First-principles data

When Al$_2$TaTi$_3$N$_2$ in P-3m1, No. 164 (-1.5% [11-20] uniaxial strain) is calculated with r2SCAN, the average transverse strain is 0.346 %.

When SnB2VO6 in R-3 (-1.6% uniaxial strain along [0001]) is calculated with HSE06, the average transverse strain is 0.330 %.

We ran r2SCAN on BaNiO3-type TiBaSe$_3$ (+1% [0001] uniaxial strain) and found that its average transverse strain is -0.160 %.

When Al$_2$Fe$_5$Cr in I4/mmm, No. 139 (-2.4% [001] uniaxial strain) is calculated with PBEsol, the average transverse strain is 0.866 %.

We ran r2SCAN on NbW7 in P4/mmm (+1.2% uniaxial strain along [110]) and found that its average transverse strain is -0.308 %.

We ran r2SCAN on Zr$_2$Al$_4$C$_5$ in R-3m, No. 166 (+1.5% [1-100] uniaxial strain) and found that its average transverse strain is -0.309 %.

We ran r2SCAN on V3Zn2 in I4/mmm (+0.5% uniaxial strain along [110]) and found that its average transverse strain is -0.264 %.

We ran r2SCAN on K2NiF4-type MoSr$_2$O$_4$ (+2% [001] uniaxial strain) and found that its average transverse strain is -0.397 %.

When CoHf$_4$P in P4/mcc, No. 124 (-2.25% [001] uniaxial strain) is calculated with r2SCAN, the average transverse strain is 0.538 %.

We ran r2SCAN on PdCoSrO$_6$ in P-31m, No. 162 (+1% [0001] uniaxial strain) and found that its average transverse strain is -0.234 %.

When Nb$_3$TeI$_7$ in P3m1, No. 156 (-1.6% [11-20] uniaxial strain) is calculated with r2SCAN+D3(BJ), the average transverse strain is 0.343 %.

When hexagonal NiSrO$_3$ (-3% [1-100] uniaxial strain) is calculated with HSE06, the average transverse strain is 0.667 %.

When C$_{14}$H$_{14}$N$_4$O$_6$ in P-1, No. 2 (+1.5% [100] uniaxial strain) is calculated with r2SCAN+D3(BJ), the average transverse strain is -0.404 %.

We ran r2SCAN+D3(BJ) on InSbSSe$_2$ in P3m1, No. 156 (-0.5% [11-20] uniaxial strain) and found that its average transverse strain is 0.188 %.

When Bi2SbTe3 in P-3m1 (-4.5% uniaxial strain along [0001]) is calculated with r2SCAN+D3(BJ), the average transverse strain is 1.186 %.

We ran r2SCAN on VZrCN in R3m (-0.5% uniaxial strain along [0001]) and found that its average transverse strain is 0.127 %.

We ran HSE06 on CdRbCl$_2$Br in P4/mmm, No. 123 (+2% [001] uniaxial strain) and found that its average transverse strain is -0.436 %.

When DyCu₂Si₂ in I4/mmm (under uniaxial strain of -1% in the [001] direction) is calculated with PBEsol, the average transverse strain is 0.331 %.

We ran r2SCAN on rutile VO$_2$ in P4$_2$/mnm, No. 136 (+3% [110] uniaxial strain) and found that its average transverse strain is -0.350 %.

When Cu$_5$AgRu$_2$ in P3m1, No. 156 (+3% [0001] uniaxial strain) is calculated with r2SCAN, the average transverse strain is -0.632 %.

We ran PBEsol on hexagonal LiIO$_3$ (+1% [0001] uniaxial strain) and found that its average transverse strain is -0.095 %.

When AlZnNi$_4$Ti$_2$ in P-3m1, No. 164 (-1.2% [1-100] uniaxial strain) is calculated with r2SCAN, the average transverse strain is 0.399 %.

We ran r2SCAN on Bi$_3$Cd$_4$Cs in P4/mmm, No. 123 (+2.4% [110] uniaxial strain) and found that its average transverse strain is -0.873 %.

When Ag3NO3Se in R3c (+1% uniaxial strain along [1-100]) is calculated with r2SCAN, the average transverse strain is -0.406 %.